Simulation summary

GGA-PBEsol run on NbTiC [Pmmn] (remark: without LO-TO splitting) finished: highest-frequency Γ mode without LO–TO splitting = 675 cm^-1
HSE run on tetragonal Ti2Co [I4/mcm] (remark: without LO-TO splitting) finished: highest-frequency Γ mode without LO–TO splitting = 295 cm^-1
r²SCAN run on BaMgZrSe4 [P4/nbm] (remark: without LO-TO splitting) finished: highest-frequency Γ mode without LO–TO splitting = 339 cm^-1
GGA-PBEsol run on YZrB4 [P6/mmm] (remark: without LO-TO splitting) finished: highest-frequency Γ mode without LO–TO splitting = 748 cm^-1
GGA-PBEsol run on tetragonal WO3 [P-421m], (001) biaxial strain, ε∥ = +1.5%, ε⊥ = 0 (remark: without LO-TO splitting) finished: highest-frequency Γ mode without LO–TO splitting = 1003 cm^-1
GGA-PBEsol run on monoclinic Ag5Sn [C2], -1% isotropic strain within the (100) plane (remark: without LO-TO splitting) finished: highest-frequency Γ mode without LO–TO splitting = 171 cm^-1
GGA-PBEsol run on Nb3WCN2 [Imm2] (remark: without LO-TO splitting) finished: highest-frequency Γ mode without LO–TO splitting = 683 cm^-1
r²SCAN run on tetragonal LiMg2GaS4 [I-42m] (remark: without LO-TO splitting) finished: highest-frequency Γ mode without LO–TO splitting = 356 cm^-1
HSE run on AgSbF6 [R-3], at 6 GPa (remark: without LO-TO splitting) finished: highest-frequency Γ mode without LO–TO splitting = 667 cm^-1
r²SCAN run on rhombohedral InGa5Sb6 [R3], (0001) biaxial strain, ε∥ = +2%, ε⊥ = 0 (remark: without LO-TO splitting) finished: highest-frequency Γ mode without LO–TO splitting = 207 cm^-1
GGA-PBEsol run on rhombohedral Na3LuI6 [R3] (remark: without LO-TO splitting) finished: highest-frequency Γ mode without LO–TO splitting = 150 cm^-1
GGA-PBEsol run on LaCo3Pd2 [Cmmm], -2% uniaxial strain along [010] (remark: without LO-TO splitting) finished: highest-frequency Γ mode without LO–TO splitting = 301 cm^-1
SG4 run on In2AlGaAs2Sb2 [Pm] (remark: without LO-TO splitting) finished: highest-frequency Γ mode without LO–TO splitting = 329 cm^-1
MACE-MPA-0 (machine-learned potential) run on In5P4Sb [Imm2], -1.2% biaxial strain in the (100) plane (remark: without LO-TO splitting) finished: highest-frequency Γ mode without LO–TO splitting = 328 cm^-1
r2SCAN+D3(BJ) run on rhombohedral ordered SrGa0.5Al0.5 [R3m] (remark: doubtful: differences from other cells or methods may come from unequal k-meshes, smearings or other settings; without LO-TO splitting) finished: highest-frequency Γ mode without LO–TO splitting = 316 cm^-1
HSE run on tetragonal CsCo2P2 [I4/mmm], uniaxial [001] strain of +1.6% (remark: without LO-TO splitting) finished: highest-frequency Γ mode without LO–TO splitting = 413 cm^-1
optB88-vdW run on Au2Te2Se [C2/m] (remark: without LO-TO splitting) finished: highest-frequency Γ mode without LO–TO splitting = 118 cm^-1
SG4 run on trigonal ordered Hg0.25Zn0.75S0.5Te0.5 [P3m1] (remark: without LO-TO splitting) finished: highest-frequency Γ mode without LO–TO splitting = 311 cm^-1
r2SCAN+rVV10 run on monoclinic TeOBr2I2 [C2/m] (remark: without LO-TO splitting) finished: highest-frequency Γ mode without LO–TO splitting = 224 cm^-1
GGA-PBEsol run on tetragonal Y3Au2Ga [P4/mmm], uniaxial [100] strain of +1.5% (remark: without LO-TO splitting) finished: highest-frequency Γ mode without LO–TO splitting = 168 cm^-1
CHGNet 0.3.0 (machine-learned potential) run on L12 Ni3Ge [Pm-3m], (111) biaxial strain, ε∥ = -4.5%, ε⊥ = 0 (remark: without LO-TO splitting) finished: highest-frequency Γ mode without LO–TO splitting = 287 cm^-1
r2SCAN+D3(BJ) run on trigonal Zr2SnPtSe8 [P3m1] (remark: without LO-TO splitting) finished: highest-frequency Γ mode without LO–TO splitting = 267 cm^-1
HSE12 run on orthorhombic Sc2GeO5 [Cmc21] (remark: without LO-TO splitting) finished: highest-frequency Γ mode without LO–TO splitting = 943 cm^-1
PET-OMAD-S (machine-learned potential) run on RbNaTl2BrCl3 [Pm] (remark: without LO-TO splitting) finished: highest-frequency Γ mode without LO–TO splitting = 160 cm^-1
r²SCAN run on tetragonal Al2SiS [I-42d] (remark: without LO-TO splitting) finished: highest-frequency Γ mode without LO–TO splitting = 477 cm^-1
GGA-PBEsol run on tetragonal ordered Mg0.5Zn0.5Se [P-4m2], shear strain of +1.5% between the [100] and [001] directions (remark: without LO-TO splitting) finished: highest-frequency Γ mode without LO–TO splitting = 303 cm^-1
MACE-MPA-0 (machine-learned potential) run on monoclinic In4SnO8 [C2/m] (remark: without LO-TO splitting) finished: highest-frequency Γ mode without LO–TO splitting = 643 cm^-1
PET-OMAD-S (machine-learned potential) run on orthorhombic AgTlTe [Pnma] (remark: without LO-TO splitting) finished: highest-frequency Γ mode without LO–TO splitting = 145 cm^-1
r²SCAN run on W2GaC [R3m], +2.4% biaxial strain in the (0001) plane, other dimensions held (remark: without LO-TO splitting) finished: highest-frequency Γ mode without LO–TO splitting = 614 cm^-1
GGA-PBEsol run on orthorhombic Ag2HgSnS2Se2 [Fmm2], -1.2% isotropic strain within the (001) plane (remark: without LO-TO splitting) finished: highest-frequency Γ mode without LO–TO splitting = 310 cm^-1
GGA-PBEsol run on hexagonal La2PtPdP2 [P-6m2], -1% isotropic strain within the (0001) plane (remark: without LO-TO splitting) finished: highest-frequency Γ mode without LO–TO splitting = 306 cm^-1
GGA-PBEsol run on orthorhombic TaW4Ti [Cmm2] (remark: without LO-TO splitting) finished: highest-frequency Γ mode without LO–TO splitting = 226 cm^-1